DFT results

According to DFT (r2SCAN), the Mn_Cu + H_i defect complex in Cu (Fm-3m, no. 225) (supercell of 108 sites, pair distance 1.80 Å, 3 shared host neighbours, H with 3 neighbouring Cu) has a magnetic moment on the Mn atom of 3.84 Bohr magnetons and a magnetic moment on the H atom of 0.02 Bohr magnetons.
According to RPBE on r²SCAN geometries, a manganese-for-titanium substitution in Ti2N (P42/mnm, no. 136) has a magnetic moment on the Mn atom of 2.40 Bohr magnetons.
At the PBEsol on r²SCAN geometries level, Mn migration by the vacancy mechanism in Al3Sc (Pm-3m) (on Al's site, paired with a vacancy of Al) shows a m_Mn, lowest-energy state of 2.71 Bohr magnetons.
According to DFT (r2SCAN), manganese replacing silver at the intrinsic stacking fault on the (111) plane in Ag (Fm-3m, no. 225) has a m_Mn at the fault-plane nearest site of 4.39 Bohr magnetons and a local magnetic moment on Mn in the bulk-like region away from the fault of 4.38 Bohr magnetons.
At the PBEsol on r²SCAN geometries level, Mn migration by the interstitial mechanism in TiAlN2 (I41/amd) (an ordered alloy) shows a local magnetic moment on Mn in the transition state of 0.61 Bohr magnetons.
At the DFT (PBEsol) level, a foreign Mn atom on the (110) crystal face of Mo (Im-3m, no. 229) (stepped (5 4 -1) surface without reconstruction, 11.5 Å terraces, steps parallel to [1-11], one first-layer Mo at the terrace center replaced by Mn for every 8.1 Å of step) shows a magnetic moment on the Mn atom of 2.7 Bohr magnetons.
At the PBEsol on r²SCAN geometries level, a manganese-for-nickel substitution in NiAl (Pm-3m, no. 221) shows a magnetic moment on the Mn atom of 1.33 Bohr magnetons.